KCr27S42 in P-3 by DFT (r2SCAN) → ρ 3.36 g/cm^3, ΔE vs. competing phases 54 meV atom⁻¹, cohesive energy 4.13 eV/atom, density of states at the Fermi level 0.31 per eV per atom
La7O6(O2)5 in C2/m, no. 12 by DFT (r2SCAN) → ρ 5.93 g/cm^3, ΔE vs. competing phases 62 meV atom⁻¹, cohesive energy 5.98 eV/atom
CaMgAl2Si2N6 in P1 by DFT (r2SCAN) → ρ 3.21 g/cm^3, ΔE vs. competing phases 21 meV atom⁻¹, cohesive energy 5.56 eV/atom
Zr(TeO3)2 in P21, no. 4 by DFT (r2SCAN) → ρ 4.99 g/cm^3, ΔE vs. competing phases 17 meV atom⁻¹, cohesive energy 4.98 eV/atom
Sc2V3O8 in P-1 by r²SCAN+U → ρ 4.34 g/cm^3, ΔE vs. competing phases 9 meV atom⁻¹
CH2BPS in P3m1, no. 156 by r²SCAN+rVV10 → ρ 2.04 g/cm^3, cohesive energy 4.34 eV/atom
MoPt2-type VPt2 in Immm, no. 71 by DFT (r2SCAN) → ρ 16.79 g/cm^3, ΔE vs. competing phases -40 meV atom⁻¹, cohesive energy 5.96 eV/atom, density of states at the Fermi level 0.55 per eV per atom
TlSr16Hf7O32 in P2/m, no. 10 by DFT (r2SCAN) → ρ 6.51 g/cm^3, ΔE vs. competing phases 33 meV atom⁻¹, cohesive energy 6.22 eV/atom, density of states at the Fermi level 0.05 per eV per atom
CuNbF8 in P2/c, no. 13 by DFT (r2SCAN) → ρ 3.85 g/cm^3, ΔE vs. competing phases 25 meV atom⁻¹, cohesive energy 4.38 eV/atom
Cs2SiAs2 in Ibam, no. 72 by r²SCAN+rVV10 → ρ 4.22 g/cm^3, ΔE vs. competing phases -95 meV atom⁻¹, cohesive energy 3.12 eV/atom
tetragonal boropollucite CsSi2BO6 by DFT (r2SCAN) → ρ 3.57 g/cm^3, ΔE vs. competing phases -35 meV atom⁻¹, cohesive energy 6.18 eV/atom
HoRhBi in P-62m, no. 189 by DFT (r2SCAN) → ρ 12.06 g/cm^3, ΔE vs. competing phases 27 meV atom⁻¹, density of states at the Fermi level 0.50 per eV per atom
TlCu18In9Ga8O36 in P-3m1, no. 164 by DFT (r2SCAN) → ρ 6.49 g/cm^3, ΔE vs. competing phases 70 meV atom⁻¹, cohesive energy 4.36 eV/atom
MnTi2O6 in P21/c, no. 14 by DFT (r2SCAN) → ρ 4.55 g/cm^3, ΔE vs. competing phases 23 meV atom⁻¹, cohesive energy 6.16 eV/atom
BiO2 in P2/c by DFT (r2SCAN) → ρ 9.17 g/cm^3, ΔE vs. competing phases 31 meV atom⁻¹, cohesive energy 3.72 eV/atom
Na3ScCl6 in C2/m, no. 12, no spin by r²SCAN+rVV10 → ρ 2.27 g/cm^3, cohesive energy 3.82 eV/atom
Cu12Sb3AsS16 in Amm2 by DFT (r2SCAN) → ρ 4.67 g/cm^3, ΔE vs. competing phases 19 meV atom⁻¹, cohesive energy 3.57 eV/atom
beta-lithium sodium sulfate by DFT (r2SCAN) → ρ 2.55 g/cm^3, ΔE vs. competing phases -3 meV atom⁻¹, cohesive energy 4.43 eV/atom [lab value: density 2.54 g/cm³ (hexagonal)]
In2Ga7AlAs10 in P1, no. 1 by r²SCAN+rVV10 → ρ 5.27 g/cm^3, ΔE vs. competing phases 16 meV atom⁻¹, cohesive energy 3.47 eV/atom
CsSc2Zr2N5 in R-3m, no. 166 by DFT (r2SCAN) → ρ 5.68 g/cm^3, ΔE vs. competing phases 26 meV atom⁻¹, cohesive energy 6.12 eV/atom
La6InAl3Se14 in P3 by DFT (r2SCAN) → ρ 5.51 g/cm^3, ΔE vs. competing phases 63 meV atom⁻¹, cohesive energy 4.78 eV/atom
Sr3AcMnFeTi2O12 in I41/amd by DFT (r2SCAN) → ρ 6.20 g/cm^3, ΔE vs. competing phases 4 meV atom⁻¹, cohesive energy 6.10 eV/atom
Pt5Cd3 in I4/mmm, no. 139 by DFT (r2SCAN) → ρ 16.53 g/cm^3, ΔE vs. competing phases -3 meV atom⁻¹, cohesive energy 4.28 eV/atom, density of states at the Fermi level 0.56 per eV per atom
Ta6C2NCl6 in C2/m, no. 12 by r²SCAN+rVV10 → ρ 9.54 g/cm^3, ΔE vs. competing phases 217 meV atom⁻¹, cohesive energy 6.30 eV/atom, density of states at the Fermi level 0.24 per eV per atom
KC2PO4N4H6 in Fdd2, no. 43 by DFT (r2SCAN) → ρ 2.01 g/cm^3, ΔE vs. competing phases 35 meV atom⁻¹, cohesive energy 4.52 eV/atom
Nb2Fe3Al in P63/mmc, no. 194 by DFT (r2SCAN) → ρ 7.58 g/cm^3, ΔE vs. competing phases -28 meV atom⁻¹, cohesive energy 5.28 eV/atom, density of states at the Fermi level 0.86 per eV per atom
Sr3MoO6 in P1, no. 1 by DFT (r2SCAN) → ρ 5.31 g/cm^3, ΔE vs. competing phases -19 meV atom⁻¹, cohesive energy 5.68 eV/atom
rock-salt ScN in Fm-3m by DFT (r2SCAN) → ρ 4.30 g/cm^3, ΔE vs. competing phases -280 meV atom⁻¹, cohesive energy 6.59 eV/atom [lab value: density 4.34 g/cm³ (NaCl type, 298 K), cohesive energy 6.7 eV per atom (rock-salt)]
NbVO5 in Pnma, no. 62 by r²SCAN+rVV10 → ρ 3.24 g/cm^3, ΔE vs. competing phases 19 meV atom⁻¹, cohesive energy 6.43 eV/atom
Sc35GeN31 in P4mm by DFT (r2SCAN) → ρ 4.23 g/cm^3, ΔE vs. competing phases 45 meV atom⁻¹, cohesive energy 6.39 eV/atom, density of states at the Fermi level 0.20 per eV per atom
ordered Ga0.5Al0.5Sb in I-42d, no. 122 by r²SCAN+rVV10 → ρ 4.90 g/cm^3, ΔE vs. competing phases 3 meV atom⁻¹, cohesive energy 3.31 eV/atom
CuAl2PN4 in I-42m, no. 121 by DFT (r2SCAN) → ρ 4.27 g/cm^3, ΔE vs. competing phases -49 meV atom⁻¹, cohesive energy 5.21 eV/atom